First-principles data

Task: estimate the optB88-vdW//r²SCAN+rVV10 result for the reaction O-H* + Ru(tmm)(CO)3 → O-Ru(CO)3(tmm·H)* (Ru(tmm)(CO)3 = tricarbonyl(trimethylenemethane)ruthenium) on hydroxylated monoclinic HfO2(-111), with 2.3 terminal OH and 2.3 bridging OH per nm² (1.31 nm² cell) (remark: not checked against measurements; includes a surface proton's move; the reference surface relaxed to a lower form; the surface rearranged as it relaxed).
Answer: reaction energy before product desorption, relative to the separated reactants -0.63 eV

Task: estimate the rev-vdW-DF2//r²SCAN+rVV10 result for the reaction [C4H9S]* + Ru(tmm)(CO)3 → [C4H9S]Ru(tmm)(CO)2* + CO (Ru(tmm)(CO)3 = tricarbonyl(trimethylenemethane)ruthenium) at a full inhibitor layer of butanethiol (bound by BuSH + NH2* → C4H9S* + NH3; 3.4 per nm²) on NH2- and H-passivated Si(100)-(2×1) with one of each on every dimer and the NH2 groups lined up on a single side of the row (in-plane cell area 1.18 nm²) (remark: not checked against measurements).
Answer: reaction energy before product desorption, relative to the separated reactants 0.89 eV and overall energy change of reaction from isolated reactants to isolated products 0.90 eV

Task: estimate the r²SCAN+rVV10 result for the reaction O-[C3H9Si]* + SiH(NMe2)3 → O-SiH(NMe2)2* + [C3H9Si]NMe2 (SiH(NMe2)3 = tris(dimethylamino)silane) at a full inhibitor layer of (dimethylamino)trimethylsilane (bound by SiMe3(NMe2) + H* → SiC3H9* + C2H7N; 0.7 per nm²) on methylated amorphous SiO2 with 2.8 × 10¹⁴ Si-CH3/cm² and 1.4 × 10¹⁴ OH/cm² (SiOCH model) (in-plane cell area 1.45 nm²) (remark: not checked against measurements; one patch of a glass that a learned potential made; the slab may have a lower form).
Answer: reaction energy before product desorption, relative to the separated reactants -0.41 eV and overall energy change of reaction from isolated reactants to isolated products -0.10 eV

Q: What does r²SCAN+rVV10 give for the reaction Mo(CO)2(NO)* + H2 → Mo(CO)(NO)(H2)* + CO on TiN(111), with a full layer of O in the places of the next N, and H on one O in three, carrying the product of O-H* + Mo(MeCp)(CO)2(NO) → O-Mo(CO)2(NO)* + MeCpH (in-plane cell area 0.93 nm²) (remark: not checked against measurements)?
A: The reaction energy before product desorption, relative to the separated reactants is 0.95 eV, the overall energy change of reaction from isolated reactants to isolated products is 1.18 eV and the reaction energy for desorption of the gaseous product is 0.23 eV.